Simulation summary

r²SCAN+rVV10 predicts that melt-quenched amorphous Te-S-Si (32 at.% S and 11 at.% Si, balance Te) (remark: a learned potential made the glass) has a dens. of 4.418 g/cc, a Young's modulus E of 17.5 GPa, a mean coordination number of 2.39, a mean bond distance of 2.526 Å and a per-atom formation energy of -0.125 eV atom⁻¹.

r²SCAN+rVV10 gives melt-quenched amorphous Ge-S-Se (37 at.% S and 23 at.% Se, balance Ge) (remark: a learned potential made the glass) a dens. of 3.715 g/cc, a Young's modulus E of 24.5 GPa, a mean coordination number of 2.76, a mean bond distance of 2.321 Å and a per-atom formation energy of -0.218 eV atom⁻¹.

r²SCAN+rVV10 gives melt-quenched amorphous yttrium silicon lutetium hafnium oxide (Y0.41Si0.22Lu0.21Hf0.16O1.69) (remark: a learned potential made the glass) a dens. of 6.132 g/cc, a Young's modulus E of 108 GPa, an average cation coordination number of 5.77, a mean bond distance of 2.151 Å and a per-atom formation energy of -3.62 eV atom⁻¹.

r²SCAN+rVV10 predicts that melt-quenched amorphous indium germanium gallium tin oxide (In0.41Ge0.25Ga0.19Sn0.15O1.7) (remark: a learned potential made the glass) has a dens. of 5.969 g/cc, a Young's modulus E of 100 GPa, an average cation coordination number of 5.25, a mean bond distance of 2.024 Å and a per-atom formation energy of -1.81 eV atom⁻¹.

r²SCAN+rVV10 gives amorphous Ge5S79Se16 (remark: a learned potential made the glass) a dens. of 2.461 g/cc, a Young's modulus E of 9.49 GPa, a mean coordination number of 2.10, a mean bond distance of 2.141 Å and a per-atom formation energy of 0.0393 eV atom⁻¹.

a learned potential gives melt-quenched amorphous Se-Te-Si-Sb (34.5 at.% Te, 16 at.% Si and 15 at.% Sb, balance Se) a dens. of 4.561 g/cc, an atomic number density ρ0 of 29.21 atoms/nm³ and a mean coordination number of 2.601.

r²SCAN+rVV10 gives amorphous Hf89Al11 oxynitride with 7% N (remark: a learned potential made the glass) a dens. of 9.109 g/cc, a Young's modulus E of 156 GPa, an average cation coordination number of 6.19, a mean bond distance of 2.085 Å and a per-atom formation energy of -3.53 eV atom⁻¹.

r²SCAN+rVV10 gives amorphous As37Sb13Se50 (remark: a learned potential made the glass) a dens. of 4.683 g/cc, a Young's modulus E of 16.1 GPa, a mean coordination number of 2.52, a mean bond distance of 2.504 Å and a per-atom formation energy of -0.0534 eV atom⁻¹.